First-principles data

Formula; Symmetry; Method; Remark; Energy relative to the I-4m2 structure [meV/atom]
ZrSnO4; Cmmm; DFT-PBEsol; -; -35.20
AlNbO₄ (aluminum niobate); Cmmm; DFT (LDA); doubtful: it includes the strain energy of another functional's geometry; -21.16
MoPtNi2; I4/mmm; WC; doubtful: it includes the strain energy of another functional's geometry; 54.43